Calculated properties

When hexagonal WO3 (space group P6/mmm) (at 10 GPa) is calculated with PBE0@PBE, the computed minimum direct energy gap is 3.695 eV. Experimentally, WO3 (P21/c) at ambient pressure has a smallest direct gap of 3.5 eV (direct optical gap, photoelectrochemical).
We ran GW (G₀W₀@PBE) on B2 potassium bromide and found that its computed band-gap energy is 6.5 eV. As measured, KBr (Fm-3m) has a band gap of 7.4 eV.
We ran r2SCAN meta-GGA on Ruddlesden-Popper O4Sr2Zr (space group I4/mmm, No. 139) (-3% biaxial strain parallel to (001)) and found that its computed minimum direct energy gap is 4.177 eV.
We ran RPBE on cubic NiRu2 (space group Fm-3m, No. 225) and found that its mean atomic volume is 15 Å^3/atom.